First-principles data

LaBiSb (Cmcm) by r²SCAN+rVV10 => absolute value of the nuclear quadrupole coupling constant of bismuth 913 MHz, max. NQR freq. (Bi) 147 MHz, EFG Vzz (Sb) -34.0 ×10²¹ V/m², EFG asymmetry parameter η at the Sb site 0.03, absolute value of the nuclear quadrupole coupling constant of antimony 446 MHz, max. NQR freq. (Sb) 134 MHz
triclinic LaCoN₃ (P-1) by r2SCAN => absolute value of the nuclear quadrupole coupling constant of cobalt 38.0 MHz, max. NQR freq. (Co) 7.75 MHz
tetragonal BaCo₂B₂ (I4/mmm) by r2SCAN => ε″ (interband, 0.5 eV) 24, ε″ (interband, 0.75 eV) 18, ε″ (interband, 1 eV) 16, ε″ (interband, 1.25 eV) 14, ε″ (interband, 1.5 eV) 11, ε″ (interband, 2 eV) 11
Rb2Ag2USe4 (C2/m) by r²SCAN+rVV10 => average volume of rubidium atoms by Bader partitioning 27.7 Å3, average volume of silver atoms by Bader partitioning 20.2 Å3, average volume of uranium atoms by Bader partitioning 20.8 Å3, average volume of selenium atoms by Bader partitioning 33.5 Å3